La6SiAs2Se3 (space group No. 12)
functional: r²SCAN+rVV10
band center ε_4s − E_F of occupied As states: -10.47 eV
n(As 4p) per atom summed over filled states: 3.8
band center ε_4p − E_F of occupied As states: -2.48 eV
n(Se 4p) per atom summed over filled states: 4.5
band center ε_4p − E_F of occupied Se states: -4.06 eV